Calculated properties

r2SCAN meta-GGA gives the (112̄) facet of La₂Ti₂SiO₉ in C2/m, monoclinic (O termination above O and 2 O) a γ_surf of 1.03 J/m2.